Calculated properties

| Crystal | Space group | Case | Theory | Remark | Calculated band gap E_g [eV] | lab value |
|---|---|---|---|---|---|---|
| rhombohedral sodium zinc tin chloride (Na2ZnSnCl6) | R3, #146 | same cell size and shape as Na2CdSnCl6 | DFT-PBEsol | - | 2.6 | - |
| orthorhombic SnS2 (tin(IV) sulfide) | Pna21, #33 | - | DSH | - | 3.5 | SnS2 (P-3m1): band gap = 2.2 eV (n-type) |
| PdSiSO2 | Pmma | at 4 GPa | AM05+U+SOC | - | 0.0 | - |
| orthorhombic CdMg2Se2Te | Cmc21, #36 | under uniaxial strain of -3% in the [100] direction, other dimensions fixed | hybrid DFT (HSE06) | - | 2.8 | - |
| orthorhombic AlGa2InPN3 | Pmm2, #25 | - | hybrid DFT (HSE06) | - | 0.3 | - |
| orthorhombic Ti-Rh compound TiRh | Cmmm, #65 | - | HISS | - | 0.0 | TiRh (phase not stated): band gap = 0 eV (a metal, no gap) |
| orthorhombic strontium platinum hydride (SrPtH4) | Immm, #71 | - | MS2 | - | 2.0 | - |
| orthorhombic silver thallium selenide (AgTlSe) | Pnma, #62 | same cell size and shape as AgTlTe | MGGAC | doubtful: a control may not isolate what it is meant to, or may not be quite as described | 0.0 | - |